Simulation summary

ωB97M-V//ωB97X-D3(BJ) gives the gas-phase dissociative ionization e⁻ + SnMe3(NH2) → SnMe2(NH2) + CH3⁺ + 2 e⁻ (remark: not checked against measurements) a thermochemical threshold energy at 0 K of 12.61 eV.
harmonic transition-state theory on optB88-vdW//rev-vdW-DF2 predicts that the reaction SiF2(CH3)2* → SiF2CH3* + CH3* on Ru(0001) (remark: the same calculation in rev-vdW-DF2 missed its lab check on barriers) has a log10 of the forward rate constant in s⁻¹ (200 °C) of 1.1, a log10 of the forward rate constant in s⁻¹ (300 °C) of 2.8, a log10 of the forward rate constant in s⁻¹ (400 °C) of 3.9, a log10 of the backward rate constant in s⁻¹ (300 °C, per site at unit coverages) of -2.0 and a log10 of the reaction probability per collision from the gas (300 °C) of -8.9.
r2SCAN+rVV10//rev-vdW-DF2 predicts that the reaction CCCHO* → CHCC* + O* on Rh(211) (remark: the same calculation in rev-vdW-DF2 missed its lab check; the slab's lower magnetic state isn't used) has an activation barrier from the adsorbed reactant of 1.09 eV.
r2SCAN-D4//ωB97X-D3(BJ) gives the electron-attachment-induced cleavage of vapor-phase SiHFI2 into neutral SiHFI and the atomic iodine anion (remark: not checked against measurements) a thermochemical threshold energy at 0 K of 0.06 eV.
vdW-DF2 gives AlHMe2 adsorbed on bare RuAl(110) (associative (non-dissociative) adsorption at 1.00 nm⁻²) (remark: the same calculation in r2SCAN+rVV10 missed its lab check; partly dissociated, with a bond stretched by over 18%; counts from the monomer, though the vapour can be largely dimers; at best metastable, as a reacted form is lower in r2SCAN+rVV10) an adsorption energy (negative if bound) of -1.76 eV.
ωB97M-V//ωB97X-D3(BJ) predicts that gaseous MgCp2 (name: bis(cyclopentadienyl)magnesium) (remark: not checked against measurements) has a vertical ionization energy of 8.25 eV and an adiabatic ionization energy of 8.00 eV.
transition-state theory on r2SCAN+rVV10 gives one Ir ad-atom on Ir(111) covered by 1.0 ML of pseudomorphic Cu (remark: not checked against measurements; the added element's arrangement is assumed; only a scale, as the barrier is under 3 kT) a rate per path of hopping in the easiest direction (400 °C) of 1.8e+11 s⁻¹.
rev-vdW-DF2//r2SCAN+rVV10 gives GaEt3 adsorbed on Si0.5Ge0.5(100)-(2×1), with one Cl on each dimer atom (coverage 0.82 per nm², intact) (remark: not checked against measurements; one random arrangement of the alloy; at best metastable, as a reacted form is lower in r2SCAN+rVV10) an adsorption energy (negative if bound) of -0.50 eV.
rev-vdW-DF2 predicts that a 4-layer stack of GaS in AbbA BccB CaaC AbbA stacking (site letters run upward through the stack, cations lowercase and anions uppercase) (remark: not checked against measurements) has a mean electrostatic potential at layer 2's atoms minus layer 1's (from the bottom) of -8.7 mV, a mean electrostatic potential at layer 3's atoms minus layer 2's (from the bottom) of -16.4 mV and a mean electrostatic potential at layer 4's atoms minus layer 3's (from the bottom) of -23.3 mV.
CCSD(T)//ωB97X-D3(BJ) predicts that the electron-attachment-induced cleavage of vapor-phase TeHBr into neutral TeBr and the atomic hydrogen anion (remark: not checked against measurements) has a thermochemical threshold energy at 0 K of 1.83 eV.
CCSD(T)//ωB97X-D3(BJ) predicts that the gas-phase ion-pair formation e⁻ + SiF2(OMe) → SiF(OMe)⁺ + F⁻ + e⁻ (remark: not checked against measurements) has a thermochemical threshold energy at 0 K of 10.68 eV.
r2SCAN+rVV10 gives atomic O adsorbed on hydroxylated anatase TiO2(001), with 4.7 terminal OH per nm² (coverage of 0.78 nm⁻²) (remark: not checked against measurements; the real surface's reconstruction is left out; a bond of the surface opens) an adsorption energy (negative if bound) of -2.06 eV and an adsorption energy (against half a free O2 molecule) of 0.77 eV.